Computed values

r2SCAN + SOC run on Ta2Co2Pd (P4/mbm) finished: local orbital moment on Co for spin quantisation along the c axis = 0.034 Bohr magnetons
r2SCAN + SOC run on GdSF (P4/nmm) finished: orbital contribution to the Gd magnetic moment with spins oriented along [0 0.69 1] = 0.015 Bohr magnetons, orbital moment per Gd atom (M ∥ a) = 0.016 Bohr magnetons
r2SCAN + SOC run on V-Cr-Pd compound VCrPd6 (P4/mmm) finished: local orbital moment on V for spin quantisation along the c axis = 0.011 Bohr magnetons, local orbital moment on Cr for spin quantisation along the c axis = -0.001 Bohr magnetons, orbital moment per V atom (M ∥ a) = 0.009 Bohr magnetons, orbital moment per Cr atom (M ∥ a) = 0.005 Bohr magnetons
r2SCAN + SOC run on calcium iron silicide (CaFe2Si2) (I4/mmm) finished: orbital contribution to the Fe magnetic moment with spins oriented along [0 1 0.42] = 0.058 Bohr magnetons, orbital contribution to the Si magnetic moment with spins oriented along [0 1 0.42] = -0.004 Bohr magnetons, orbital moment per Fe atom (M ∥ a) = 0.051 Bohr magnetons, orbital moment per Si atom (M ∥ a) = 0.001 Bohr magnetons
r2SCAN + SOC run on Hf-Ti-Mn-In compound HfTiMnIn (P4mm) finished: orbital moment per Mn atom (M ∥ a) = 0.004 Bohr magnetons, orbital moment per In atom (M ∥ a) = -0.002 Bohr magnetons
r2SCAN + SOC run on C9H14GdN3O10 (P-1) finished: orbital contribution to the Gd magnetic moment with spins oriented along [1 −0.02 −0.05] = 0.013 Bohr magnetons, orbital contribution to the Gd magnetic moment with spins oriented along [−0.58 1 0.76] = 0.014 Bohr magnetons
r2SCAN + SOC run on ZnVP2O7 (P-1) finished: orbital contribution to the V magnetic moment with spins oriented along [1 0.14 −0.65] = -0.028 Bohr magnetons, orbital contribution to the V magnetic moment with spins oriented along [−0.27 1 0.04] = -0.028 Bohr magnetons
r2SCAN + SOC run on Zr-Ni compound ZrNi5 (P6/mmm) finished: orbital moment per Zr atom (M ∥ a) = -0.005 Bohr magnetons